First-principles data

compound & symmetry & theory & result & experiment \\
\hline
La3ONS2 & C2/m & DD-r²SCANH with spin-orbit coupling & excess of the least direct gap over the band gap by DD-r2SCANH 0.00 eV & - \\
GaGeP & Pmn2_1 & r2SCAN & formation energy -0.32 eV per atom & - \\
CsPbIBr2 & Imma & the Wannier-Mott model (on r²SCAN's masses and permittivity) & radius of the exciton by the Wannier-Mott model 18.1 Å; binding energy of the exciton by the Wannier-Mott model 0.090 eV & - \\
CdIn2Se4 & P-42m & a calculation of effective masses (r²SCAN on HSE06+D3's structure, without spin-orbit coupling) & mean hole mass 0.93 mₑ; density-of-states mass of the electrons 0.16 mₑ; electron mass in the lightest direction 0.16 mₑ; electron mass in the heaviest direction 0.17 mₑ; electrons' distance to the next band at their edge 1.33 eV; density-of-states mass of the holes 3.60 mₑ & electron mass 0.15 m_e (α, 300 K, thermoelectric power) \\